the reaction Ru(PhEt)(chd)* → Ru(PhEt)* + chd* on Ru(0001) precovered with 7.5 O per nm² (1.59 nm² cell, PhEt: ethylbenzene, chd: 1,3-cyclohexadiene) was studied in harmonic transition-state theory on RPBE//rev-vdW-DF2 (remark: the path may rise further; any barrier to entering the layer is left out; only an estimate, as no saddle converged; may be too fast, as any rise to the separated fragments isn't counted), where its log10 of the unblocked reaction probability per gas-surface encounter at 300 °C (no blocking by the layer) equals -24.7.
A C atom (bonded to 3 H and Si) of intact adsorbed SiMeCl3 on bare Rh(111) (coverage 1.01 per nm²) was studied in PBEsol ΔSCF on r2SCAN+rVV10 geometries (remark: not checked against measurements; at best metastable, as a reacted form is lower), where its core-level C 1s binding-energy shift (relative to C bonded to 3 H and Si in gaseous SiMeCl3, after adding the adsorbate-free surface's work function) equals -1.18 eV.
Within r2SCAN+rVV10, Br on Se's site in rock-salt PbSe (Fm-3m) is found to have a bromine Bader net charge at a total defect charge of +1 of -0.66 e.
Within RPBE//r2SCAN+rVV10, the ligand transfer F* + WCl6 → Cl* + WFCl5, which hands Cl to a top Hf atom (originally bonded to 6 F) on (100) HfF₄ (1.52 nm² surface cell) (remark: not checked against measurements) is found to have an E_ads before reaction (negative = bound) of 0.57 eV, a reaction energy from the separated reactants to the separated products of 0.10 eV, an E(adsorbed products) − E(separated reactants) of 0.63 eV and an E_des of the gaseous product of -0.53 eV.
Vacancy-assisted Re migration in Al₃Ru₂ (No. 139) (substitutional on the Al site, paired with V_Al) was studied in r²SCAN (remark: this method missed its lab check), where its activation energy of diffusion at a fixed vacancy concentration equals 0.91 eV.
Within r2SCAN ΔSCF on r2SCAN+rVV10 geometries, an F atom (in a molecule with no bond to the surface; bonded to Cl; accepting an H bond from O; one of 2 alike) of intact adsorbed ClF3 on (101)-oriented α-cristobalite SiO₂ with surface concentrations of 2.4 × 10¹⁴ OSi(CH3)3/cm² and 2.4 × 10¹⁴ OH/cm² (surface coverage 0.61 nm⁻²) (remark: its lab check passed, but had no case like this; one of several forms of this termination; at best metastable, as a reacted form is lower) is found to have a binding energy E_b of the fluorine 1s level with respect to the vacuum level of the surface without adsorbates (calibrated to one measured line) of 690.20 eV.
gaseous ReMe4 (name: tetramethylrhenium) was studied in G0W0@ωB97X-D3(BJ)//ωB97X-D3(BJ) (remark: not checked against measurements), where its binding energy of occupied level 7 counted down from the HOMO, degenerate levels counted once equals 11.4 eV, its binding energy of occupied level 8 counted down from the HOMO, degenerate levels counted once equals 13.5 eV, its binding energy of occupied level 9 counted down from the HOMO, degenerate levels counted once equals 14.0 eV and its binding energy of occupied level 10 counted down from the HOMO, degenerate levels counted once equals 21.6 eV.
The point defect P_Ge in zincblende GeSi (an ordered alloy, charge +1, Td symmetry, local vibrational mode: the highest of 2, 3-fold degenerate) was studied in PBEsol at r2SCAN's lattice, where its harmonic mode frequency ω (64-site supercell, Brillouin zone sampled at one point) equals 417 cm⁻¹.